Calculated properties

| Crystal | Space group | Case | Method | Remark | Electron effective mass [electron masses] |
|---|---|---|---|---|---|
| LiNbRhTl | F-43m, no. 216 | - | rSCAN | - | 0.35 |
| Na5H4F | R-3m | +1% biaxial strain in the (0001) plane | DFT (r2SCAN) | - | 0.52 |
| HSbTe2 | C2/m, no. 12 | - | SCAN | doubtful: the gap is so narrow that the bands may be inverted | 0.33 |
| C4Cl3CoO4Ge | R3, no. 146 | - | rVV10 | - | 2.38 |
| CuRhF6 | P-31c, no. 163 | - | DFT (r2SCAN) | doubtful: the gap is so narrow that the bands may be inverted | 1.53 |
| LiLuO2 | I41/amd, no. 141 | - | TASK | - | 0.64 |
| cubic Hf3N4 | - | uniaxially strained by -1.2% along [111] | HISS | - | 0.38 |
| Ag2TiCl6 | R-3, no. 148 | - | rev-vdW-DF2 | doubtful | 1.80 |
| Mg3CdZn3O7 | R3m, no. 160 | (0001) biaxial strain, ε = -2.4% | DFT (r2SCAN) | - | 0.34 |
| YIn2AlN4 | P4/mmm, no. 123 | - | DFT (PBEsol) | doubtful: the gap is so narrow that the bands may be inverted | 0.06 |
| C54H58Sn2 | P-1, no. 2 | - | rVV10 | doubtful | 1.32 |
| C3IN | P21/m, no. 11 | - | HSE06+D3 | - | 0.82 |
| LiAg2TaSe4 | I-4, no. 82 | uniaxially strained by -3% along [100] | DFT (r2SCAN) | doubtful | 0.77 |
| hexagonal La2O3 | - | uniaxially strained by -2% along [11-20] | BLYP | - | 1.40 |
| Rb2PbSe2 | Ibam, no. 72 | - | AK13 | - | 2.27 |
| spinel ZnGa2O4 | - | uniaxially strained by +0.8% along [001] | PBEsol+U | - | 0.24 |